Computed values

With scalar-relativistic r2SCAN, we obtain for a free pair of neutral oxygen and chlorine atoms (lowest electronic state found, interaction energy divided by the bare nuclear Coulomb repulsion) (remark: not checked against measurements) a screening function of the repulsive pair potential at 1.4 Å of -0.00174.

With r2SCAN+rVV10//rev-vdW-DF2, we obtain for the (101) surface of TiSi (Pnma) (outer planes as cut: TiSi/Si/Si/Si at depths of 0.0/0.4/1.2/1.5 Å, axes: 6.5 × 3.6 × 5.0 Å) (remark: not checked against measurements) a specific surface energy (at mid-range chemical potentials) of 2.07 J m-2.

With DFT (LDA), we obtain for scandium-doped wurtzite GaN (33.3% of cation sites) ((0001) film, equibiaxial strain -2%, one SQS realization (Ga₃₂Sc₁₆N₄₈), single polarization domain) (remark: not checked against measurements) an elastic constant C11 of 304 GPa, an elastic constant C12 of 162 GPa, an elastic constant C13 of 138 GPa, an elastic constant C33 of 285 GPa and an elastic constant C44 of 64 GPa.

With optB88-vdW//r2SCAN+rVV10, we obtain for the reaction PH2(tBu) → C4H10P* + H* (by P-H scission, with the H going to the surface's O; PH2(tBu) = (tert-butyl)phosphine) on amorphous Al2O3 with 7.2 OH per nm² (1.11 nm² cell) (remark: r2SCAN+rVV10 missed its lab check on barriers; a lower path may exist; one patch of a glass that a learned potential made; the slab has a lower form) a ΔE‡ (from the adsorbed state) of 1.79 eV and a TS energy relative to separated reactants of 0.77 eV.

With DFT-r2SCAN, we obtain for a Si dangling bond (backed by two Si and one O) with added H near the interface of HfO2/SiO2 on Si(001) (0.5 Å into the Si from interface 4, the lower (001) face of Si against SiO2) (remark: one site in one model; a lower structure may be missing; the same calculation in HSE06 missed its lab check) an E_b (positive if bound) vs. H_i at a depth of 6.5 Å in Si, at E_F = E_v(Si) of 2.34 eV, a binding energy with respect to the hydrogen interstitial 6.5 Å deep in the silicon (positive when bound) for a Fermi level in the middle of the silicon band gap of 2.72 eV and a binding energy relative to interstitial H at a depth of 6.5 Å in the Si (positive if bound) with the Fermi level at the Si conduction band minimum of 2.71 eV.

With optB88-vdW//rev-vdW-DF2, we obtain for the reaction RhO(cod)* → RhO* + cod* on Rh(211) (cod: 1,5-cyclooctadiene) (remark: the same calculation in rev-vdW-DF2 missed its lab check) an activation barrier relative to the adsorbed reactant of 0.61 eV.

Calculations on V on Zn's site in wurtzite ZnO (P63mc) (charge +3, no free-carrier scattering, 1e20 defects/cm³, 300 K, relaxation-time approximation) with r2SCAN + T-matrix and Boltzmann transport (remark: this method missed its lab check on dopants that give free carriers; the defect's scattering is probably a little low) yield an upper cutoff frequency for 50% of the cumulative phonon thermal conductivity of 1.6 THz and a phonon mean free path at 50% cumulative thermal conductivity of 140 nm.

With transition-state theory on ωB97M-V//r2SCAN+rVV10, we obtain for the reaction H2O(g) → OH* + H* (dissociative adsorption) at the two atoms of one dimer (bare Ge and bare Ge) on H-terminated Si(001)-(2×1) except at the reaction site (surface supercell of 2.36 nm²) (remark: r2SCAN+rVV10 missed its lab check on barriers) a log10(rate/s⁻¹) per free site from the gas at 1 Torr, 400 °C of 1.1, a log10(rate/s⁻¹) per free site from the gas at 1 Torr, 600 °C of 1.4, a log10(rate/s⁻¹) per free site from the gas at 1 Torr, 800 °C of 1.7, a log10(rate/s⁻¹) per free site from the gas at 1 Torr, 1000 °C of 1.9, a log10 of the surface reaction rate constant in s⁻¹, starting from the adsorbed state, at 400 °C of 6.4 and a log10 of the surface reaction rate constant in s⁻¹, starting from the adsorbed state, at 600 °C of 7.7.